α-cristobalite SiO2(101) with a single-silanol density of 4.9 nm⁻², band of the O-H stretch of hydrogen-bonded OH bonded to Si (the 2nd highest in wavenumber of 3 such; one mode per cell) at the reacting site after the step O-H* + Si(nPr)(OMe)3 → O-Si(OMe)3* + C3H8, slab model with a cell area of 1.6 nm²
functional: DFT (PBEsol)
remark: the product may have lower forms
average length of the stretching bonds: 0.990 Å

cubic In2O3, Au_In center, In site with 6 O ligands, mean bond length 2.18 Å, net spin moment 1 μB when the charge is +1 and 0 μB when it is 0, metastable geometry at charge 0
functional: DFT (r2SCAN)
remark: one charge is never the lowest (negative U); such barriers missed their lab check, and real ones can be far lower
classical activation energy for electron capture at charge +1, from the CC diagram: 0.07 eV
ΔEb for e⁻ capture (Marcus), initial charge state +1: 0.05 eV

Mo [Im-3m], W_Mo + H_i defect complex, 108-site supercell, pair distance 4.80 Å, no shared host neighbors, H coordinated to 4 Mo
functional: PBEsol on rescaled r²SCAN geometries
remark: not checked against measurements
E_bind (> 0 attractive, < 0 repulsive): 0.001 eV

rock salt AlN with Ca on 12.5% of the cation sites and compensating vacancies on 4.17% of the N sites, stress-free, one quasi-random Al42Ca6N46 cell
functional: HSE06 on r²SCAN+rVV10 geometries
remark: this method missed its lab check
computed VBM–CBM gap (counting any defect levels): 2.68 eV